First-principles data

With r²SCAN, we obtain for vacancy-mediated migration of Si in Ta2C (P-3m1) (on Ta's site, paired with a vacancy of Ta) a magnetic moment of Si (at the transition state) of 0.0 μB, a relaxation volume (at the transition state) of -6.7 Å³ and a shortest Si-C distance (at the transition state) of 2.01 Å.
With r²SCAN, we obtain for vacancy-mediated migration of Si in Ti2N (P42/mnm) (on Ti's site, paired with a vacancy of Ti) a magnetic moment of Si (at the transition state) of 0.0 μB, a relaxation volume (at the transition state) of -2.5 Å³ and a shortest Si-N distance (at the transition state) of 1.89 Å.
With r²SCAN, we obtain for vacancy-mediated migration of Si in Ti (P63/mmc) (on Ti's site, paired with a vacancy of Ti) a magnetic moment of Si (in the lowest state) of 0.01 μB, a relaxation volume (in the lowest state) of -13.4 Å³ and a shortest Si-Ti distance (in the lowest state) of 2.74 Å.
With r²SCAN, we obtain for vacancy-mediated migration of Si in TiC (Fm-3m) (on C's site, paired with a vacancy of C) a magnetic moment of Si (in the lowest state) of 0.0 μB, a relaxation volume (in the lowest state) of 11.7 Å³ and a shortest Si-Ti distance (in the lowest state) of 2.32 Å.